| crystal | symmetry | system | method | result |
|---|---|---|---|---|
| anti-Ruddlesden-Popper Sr4P2O | I4/mmm | (101) surface, ending in half a plane of SrO over Sr | r2SCAN+rVV10 | shift of the outer Sr atoms toward the vacuum, relative to the slab midplane 0.02 Å; shift of the outer O atoms toward the vacuum, relative to the slab midplane -0.08 Å |
| half-Heusler ScPdSb | F-43m | (110) surface, ending in ScPdSb over ScPdSb | DFT-r2SCAN | shift of the outer Sc atoms toward the vacuum, relative to the slab midplane -0.14 Å; shift of the outer Pd atoms toward the vacuum, relative to the slab midplane -0.16 Å; shift of the outer Sb atoms toward the vacuum, relative to the slab midplane 0.13 Å |